{"compound": "Rb2LiGeBr5", "space_group": "Cmc2_1", "method": "r2SCAN+rVV10", "formation energy from the elements [eV/atom]": -1.47}